DFT results

compound & symmetry & case & method & Bader charge on Bi for defect charge state q = +1 [e] \\
\hline
wurtzite cadmium monosulfide & P6$_3$mc & $\mathrm{Bi_{Cd}}$ & r²SCAN+rVV10 & 1.34 \\